DFT results

Task: estimate the r2SCAN+rVV10 result for a surface N atom (bonded to 2 H, and to C of the adsorbate; donating an H bond to O; 1.7 Å above the adsorbate-free surface's top heavy atom) beside reacted W(CO)6 (turned into C6H2NO6W (with NH2 from the slab, on Hf)) on aminated m-HfO2(001) surface with bridging NH2 and bridging OH coverages of 3.8 and 3.8 nm⁻², respectively (surface coverage 0.95 nm⁻²) (remark: the surface is metastable, as it has a lower form; other products may be lower).
Answer: shortest bond length N-H 1.00 Å, longest bond length N-H 1.02 Å, bond length N-C (to the adsorbate) 1.33 Å and hydrogen-bond length from H to its acceptor (donated to O) 1.99 Å

Q: What does r2SCAN+rVV10 give for an N atom (bonded to 2 H and N, and to Ga of the surface) of intact adsorbed N2H4 on bare In0.5Ga0.5As(110) (coverage 0.69 per nm²) (remark: the alloy is an ordered stand-in)?
A: The shortest bond length N-H is 1.02 Å, the longest bond length N-H is 1.03 Å, the bond length N-N is 1.46 Å, the bond length N-Ga (to the surface) is 2.10 Å and the height above the adsorbate-free surface's top heavy atom is 1.1 Å.

Task: estimate the r2SCAN+rVV10 result for a surface N atom (bonded to 2 H and Si, and to Hf of the adsorbate; donating an H bond to N; 0.1 Å below the adsorbate-free surface's top heavy atom; one of 3 alike) beside the adsorbed product of the step Hf-N-H* + Si2Cl6 → Hf-N-Si(SiCl3)Cl2* + HCl (earlier: HfCl4 binds at N-H and loses Cl as HCl, then NH3 replaces the grafted group's Cl with NH2, releasing HCl (three times); SiCl3 = trichlorosilyl) on (0001) surface of β-Si3N4 with NH2 and NH coverages of 6.0 and 6.0 nm⁻² (surface coverage 0.67 nm⁻²) (remark: the product may have lower forms).
Answer: shortest bond length N-H 1.02 Å, longest bond length N-H 1.04 Å, bond length N-Si 1.79 Å, bond length N-Hf (to the adsorbate) 2.29 Å and hydrogen-bond length from H to its acceptor (donated to N) 2.00 Å

Task: estimate the r2SCAN+rVV10 result for a surface N atom (bonded to 2 H, and to O of the adsorbate; donating an H bond to N; 1.8 Å above the adsorbate-free surface's top heavy atom) beside reacted O3 (split into H2NO (with NH2 from the slab, with no bond to the surface) and O2 (on Ga)) on GaN(10-10) fully covered with Ga-NH2 and N-H groups (one NH2 per top Ga, one H per top N) (surface coverage 1.01 nm⁻²) (remark: other products may be lower).
Answer: shortest bond length N-H 1.02 Å, longest bond length N-H 1.04 Å, bond length N-O (to the adsorbate) 1.29 Å and hydrogen-bond length from H to its acceptor (donated to N) 1.94 Å